[GGA-PBEsol] MnFe₃B₄ [Pc]: average distance from Mn to its 7 nearest neighbors = 2.141 Å, average distance from Fe to its 7 nearest neighbors = 2.134 Å